Simulation summary

Formula	Symmetry	Method	Harmonic mean of the directional hole effective masses [mₑ]
GeBiTe₃	P-31m	SCAN+rVV10	0.220